DFT results

formula & symmetry & case & method & remark & result \\
\hline
α-AlF₃(01-12) (CN = 5 site) & - & ligand transfer F* + SiCl4 → Cl* + SiFCl3, which hands Cl to a top Al atom (originally bonded to 5 F), 1.92 nm² supercell & transition-state theory on rev-vdW-DF2//r²SCAN+rVV10 & r2SCAN+rVV10 missed its lab check on barriers; the products lie above the transition state; this method's largest rise lies between other states & lg(r/s⁻¹) per free surface site at 150 °C, starting from the gas at a pressure of 1 Torr 2.2; lg(r/s⁻¹) per free surface site at 250 °C, starting from the gas at a pressure of 1 Torr 1.8; lg(r/s⁻¹) per free surface site at 350 °C, starting from the gas at a pressure of 1 Torr 1.6; log10 k (k in s⁻¹) at 150 °C, starting from the adsorbed state 8.3; log10 k (k in s⁻¹) at 250 °C, starting from the adsorbed state 9.0; log10 k (k in s⁻¹) at 350 °C, starting from the adsorbed state 9.4 \\
β-Si3N4(0001) with 6.0 F and 6.0 NH per nm² & - & C atom (in C4H12HfO4; bonded to 3 H and O; C-O 1.45 Å) of reacted Hf(OMe)4 (turned into C4H12FHfO4 (with F from the slab, on Si)), coverage 0.67 per nm² & PBEsol ΔSCF on r²SCAN+rVV10 geometries & not checked against measurements; other products may be lower & binding-energy shift of the C 1s photoemission line relative to C attached to 3 H and one O in gaseous tetramethoxyhafnium -0.16 eV \\
gaseous RuO2I & - & name: iododioxoruthenium & B2GP-PLYP-D3(BJ)//ωB97X-D3(BJ) & not checked against measurements; a ground state's spin is unsure & adiabatic ionization energy 9.73 eV \\
reaction Ru(cyclo[C(CHCH3)CHCHCHCH])(EtCp)* → Ru(EtCp)* + cyclo[C(CHCH3)CHCHCHCH]* on Ru(0001) & - & - & RPBE//rev-vdW-DF2 & this method puts whole depositions too far uphill & ΔrE for separately adsorbed species -1.11 eV \\
H adsorbed on the Co/Si-terminated (100) surface of CoSi with 7.7 preadsorbed O atoms per nm² & - & supercell area of 1.17 nm² & r²SCAN+rVV10//rev-vdW-DF2 & the same calculation in rev-vdW-DF2 missed its lab check on clean surfaces; the surface itself rearranges; the layer rearranges into a lower form than its reference; an adsorbed state may be short-lived; the layer has a lower arrangement that the search missed; the slab's lower magnetic state isn't used & formation energy relative to H₂(g) -0.72 eV; change in E_ads with respect to the pristine surface (positive = less strongly bound) -0.44 eV \\
amorphous indium-gallium oxide (1:2 In:Ga) & - & O atom (bonded to 2 In and 1 Ga; 3.95 Å from the defect) at interstitial H (charge -1; as a hydroxyl; nearest metals Ga at 2.5 Å, In at 2.6 Å, Ga at 2.6 Å, In at 2.8 Å and Ga at 2.9 Å) & DFT-r2SCAN & not checked against measurements; a learned potential made the glass; metals trap two of the electrons, and in HSE06 such forms are almost never as stable as charge +1; includes a lasting rearrangement of the glass; without the cell's charged background, about 0.2 eV higher per unit of positive charge; with the core hole its sign may differ & O 1s BE shift (initial state only) vs. mean O BE of the defect-free film -0.19 eV; change in the atom's initial-state O 1s binding energy on introducing the defect -0.14 eV \\
elementary step Al(CH₃)₃Cl* → Al(CH₃)₂Cl* + CH₃* on RhAl(110) with mixed Al/Rh termination & - & - & harmonic transition-state theory on rev-vdW-DF2 & this method missed its lab check on barriers; a pose with a barely broken bond is lower & log10 kf(200 °C) in s⁻¹ 11.0; log10 kf(300 °C) in s⁻¹ 11.3; log10 kf(400 °C) in s⁻¹ 11.5 \\
amorphous In-Ga-Zn oxide (In:Ga:Zn = 1:3:2) & - & Ga atom (bonded to 4 O; 2.77 Å from the defect) at an O vacancy (charge +2; the missing O was bonded to 1 In, 1 Ga and 1 Zn; nearest metals Zn at 1.7 Å, Ga at 2.0 Å, In at 2.3 Å, Ga at 2.6 Å and Ga at 2.8 Å) & DFT-r2SCAN & such values missed their lab check; a learned potential made the glass & quadrupole interaction constant C_Q of the ⁷¹Ga nucleus -17.7 MHz; EFG asymmetry parameter η 0.54 \\
RhSi & P213 & Rh vacancy & PBEsol + transition-state theory with r²SCAN vibrations & the same calculation in r2SCAN missed its lab check on diffusion in compounds & log10 of the defect diffusion coefficient in cm²/s at 300 °C -25.4 \\
clean Si(001)-2x1, one Ge in the nearest non-bonded like site of the top layer & - & reaction BH3(g) → BH2* + H* (dissociative adsorption) at the two atoms of one dimer (bare Si and bare Si), 2.36 nm² supercell & rev-vdW-DF2//r²SCAN+rVV10 & r2SCAN+rVV10 missed its lab check on barriers & surface reaction barrier from the adsorbed reactant, E_act 0.08 eV; ETS relative to separated reactants -1.87 eV; activation energy for the back reaction 0.03 eV \\
decomposition of adsorbed cyclo[CH(SiCl₂)CHCHCHCH] to adsorbed cyclo[CH(SiCl)CHCHCHCH] and adsorbed Cl on Si-terminated PtSi(011) (cell axes b < a < c) & - & - & RPBE//rev-vdW-DF2 & - & barrier height from the adsorbed reactant to the transition state 0.27 eV \\
amorphous SiO2 with 4.1 OH per nm² & - & Si atom (in Cl5Si2; bonded to 2 Cl and Si, and to O of the surface) of the adsorbed product of the step O-H* + Si2Cl6 → O-Si(SiCl3)Cl2* + HCl (SiCl3 = trichlorosilyl), coverage 0.69 per nm² & r²SCAN+rVV10 & one small patch, and a learned potential made the glass; the surface is metastable, as it has a lower form; the product may have lower forms & length of the shortest silicon–chlorine bond 2.03 Å; longest Si-Cl bond distance 2.04 Å; d_Si-Si 2.33 Å; length of the Si-O bond to the substrate 1.61 Å; vertical distance above the highest heavy atom of the adsorbate-free surface 1.1 Å \\